Formula, Space group, Method, Bulk modulus [GPa], lab value
CuAu-ordered InGaSb2, -, GGA-PBEsol, 47, -
cubic Laves phase LaAl2, Fd-3m, PET-OMat-S (machine-learned potential), 63, bulk modulus = 69 GPa
NaAg2, Fd-3m, GGA-PBEsol, 58, -
rock-salt TiN, -, GFN1-xTB (tight binding), 234, bulk modulus = 318 GPa (rock-salt)